{"formula": "CsRbKSb", "sg": "P-3m1", "xc": "HSE06", "calculated band gap Eg [eV]": 0.83}
{"formula": "Cu2Pt7La3", "sg": "R-3m, rhombohedral", "xc": "r²SCAN", "ε1 at 633 nm": -1.7, "imaginary part of the relative permittivity at 633 nm": 21}
{"formula": "SnCdAg2S4", "sg": "Pc, monoclinic", "xc": "r2SCAN+rVV10", "B0 [GPa]": 59}
{"formula": "RuPuB2", "sg": "Pnma, orthorhombic", "xc": "r²SCAN", "DOS(EF) [per eV per atom]": 0.52}